At the r2SCAN meta-GGA level, PdSr₂Ba₆ (111) (Fm3̄m, No. 225) (d_slab = 7.2 Å) shows an average nearest-neighbor distance of 3.379 angstrom, a slab thickness d between the centres of the outermost atoms of 3.474 angstrom and a shortest interatomic distance d_min of 3.113 angstrom.